Calculated properties

HgGeSe (P2_1/m) was studied in r2SCAN+rVV10, where its occupation n_5d per Hg atom equals 10, its occupied Hg 5d band center relative to the Fermi level equals -7.32 eV, its occupation n_4s per Ge atom equals 1.9, its occupied Ge 4s band center relative to the Fermi level equals -7.62 eV, its occupation n_4p per Ge atom equals 2.1 and its occupation n_4p per Se atom equals 4.4. Sn2SbTe (R-3m) was studied in r2SCAN+rVV10, where its Sn 5s partial density of states at the Fermi level per eV per Sn atom equals 0.21, its Sn 5p partial density of states at the Fermi level per eV per Sn atom equals 0.25, its Sb 5s partial density of states at the Fermi level per eV per Sb atom equals 0.021, its Sb 5p partial density of states at the Fermi level per eV per Sb atom equals 0.64, its Te 5s partial density of states at the Fermi level per eV per Te atom equals 0.021 and its Te 5p partial density of states at the Fermi level per eV per Te atom equals 0.58. tetragonal sodium aluminium hydride was studied in r²SCAN, where its average Bader volume of Na equals 9.5 Å^3, its average Bader volume of Al equals 5.6 Å^3 and its average Bader volume of H equals 13.2 Å^3. Rb5UO5 (C2/m) was studied in r2SCAN+U, where its visible transmittance T_vis at a film thickness of 10 nm equals 90 %, its hyperbolic window width equals 0.89 eV and its average interband contribution to Im(ε) in the 800–2500 nm range equals 0.40.